First-principles data

Compound  Space group  Case  Functional  Remark  Result
intermetallic LaCoGa6  P4/mmm  neutral Ga-site vacancy (V_Ga) (next to 2 Co and 3 Ga), supercell of 32 atoms  r²SCAN  -  density of states within about 0.4 eV of the Fermi level 0.450 states/eV per atom
Pd4SeS7  P3m1  -  r2SCAN+D3(BJ)  -  density 5.705 g/cm³; mean distance to the nearest neighbour 2.400 Å; lattice constant a 7.158 Å; lattice constant c 4.782 Å; mean distance from Se to its 3 nearest neighbours 2.498 Å; mean distance from S to its 3 nearest neighbours 2.396 Å
intermetallic TaIr2Cu  P4/mmm  -  r2SCAN+SOC  -  density of states within about 0.4 eV of the Fermi level 0.268 states/eV per atom
Cu3AgO4 (copper silver oxide)  Fmmm  -  r²SCAN  -  volume 11.7 Å³/atom
BaCdOS  -  (11-20) film, approximately 8 Å thick, indexed in the ordered unit cell, with Sr on the outermost Ba sites  GGA-PBEsol  -  ionization energy 4.99 eV
Zr3Cu4Si4  C2/m  Hf substituting for Zr (12-fold site), 1 in 9  HSE06  -  density of states within about 0.4 eV of the Fermi level 0.326 states/eV per atom
FeCu4S4  I-42m  -  MACE-MPA-0 (machine-learned potential)  -  formation energy -0.28 eV/atom
Hf2CSe  P63/mmc  (11-20) surface, 5.1 Å film  HSEsol  doubtful  density of states within about 0.2 eV of the Fermi level 0.438 states/eV per atom
filled β-Mn-type Mo3Ni2N  -  neutral interstitial H atom (H_i), supercell of 24 atoms  vdW-DF3-opt2  -  density of states within about 0.4 eV of the Fermi level 0.578 states/eV per atom
K2Sb2SeTe3  P1  Bi at the Te position (Bi_Te) (site 2 of 3), on 1 of 12 sublattice sites  r²SCAN  -  lattice constant a 6.605 Å; lattice constant b 6.751 Å; lattice constant c 7.701 Å; mean distance from the doped site to its 4 nearest neighbours 3.432 Å; change in volume per atom 0.758 %
Ga6AsP5  R3  -  GGA-PBEsol  -  volume 20.5 Å³/atom
C15 ScIr2  Fd-3m  Nb at the Sc position (Nb_Sc), on 1 of 8 sublattice sites  r²SCAN  -  lattice constant a 7.361 Å; mean distance from the doped site to its 16 nearest neighbours 3.057 Å; change in volume per atom -0.472 %
intermetallic Hf3ZrRh2  P4/mmm  (110)-oriented surface, film 4.6 angstroms in thickness  HSE06  -  density of states within about 0.2 eV of the Fermi level 0.688 states/eV per atom
hexagonal Laves phase CeOs2  -  (10-10)-oriented surface, film 13.8 angstroms in thickness  r²SCAN  -  density of states within about 0.2 eV of the Fermi level 1.660 states/eV per atom
BaY3Ru  Pmma  (001) surface, 6.6 Å film  BLYP  doubtful: it includes the strain energy of another functional's geometry  surface energy 0.53 J/m2
delafossite copper aluminum oxide  R-3m  Ru at the Al position (Ru_Al), on 1 of 7 sublattice sites  B1WC  -  theoretical widest gap near the Fermi level 1.810 eV; theoretical gap between filled and empty levels 1.810 eV; net spin moment of the cell 1 μB; largest spin moment on one atom 0.841 μB
intermetallic La4Pd2Sn5  C2/m  (110)-oriented surface, film 8.6 angstroms in thickness  SOGGA  -  density of states within about 0.2 eV of the Fermi level 0.701 states/eV per atom
PtSSe  Cm  sheet, layer number N = 1  HSE06+D3  doubtful  electron affinity 4.61 eV
In3Ga2P4Sb  P1  neutral Ga on the Sb site (Ga_Sb), supercell of 40 atoms  HSE06  doubtful  theoretical gap between filled and empty levels 0.362 eV
Si4C  R-3m  -  r²SCAN  -  density of states within about 0.2 eV of the Fermi level 0.110 states/eV per atom
KFeMo2O8 (potassium iron molybdenum oxide)  P-3m1  (10-10)-oriented surface, film 9.8 angstroms in thickness  r2SCAN+rVV10  -  largest spin moment on one atom 2.879 μB
MgHfO3  R-3  neutral Mg vacancy, 70-atom cell, from the pure elements  GGA-PBEsol  -  formation energy 9.28 eV
YCuO3 (yttrium copper oxide)  Pbcm  -  MACE-MPA-0 (machine-learned potential)  -  bulk modulus 135 GPa
WTi2VC4 (tungsten titanium vanadium carbide)  P-1  -  r2SCAN+rVV10  -  density of states within about 0.4 eV of the Fermi level 0.368 states/eV per atom